DFT-PBEsol gives interstitial O in a stack of monoclinic HfO2(010) between TiN(001) electrodes with 3.7 more O per nm² (2.3 Å inside the electrode from interface 1, 9.4×10¹³ per cm²) (remark: one site in one model; the defect moves or rebonds away from this site; not checked against measurements) a formation energy at the electrode's Fermi level (against O2 molecules) of 0.60 eV.